Formula, Symmetry, Theory, Remark, Formation energy per atom [eV atom⁻¹]
Sr4Al3Ga3, Amm2, BLYP, doubtful: it includes the strain energy of another functional's geometry, -0.51